Crystal & Space group & Method & Remark & Energy relative to the composition-weighted average of TiO and ZrO in their P$\bar{6}$2m forms [meV/atom] \\
\hline
ZrTiO2 & P321 & LDA & doubtful: it includes the strain energy of another functional's geometry & 46.77 \\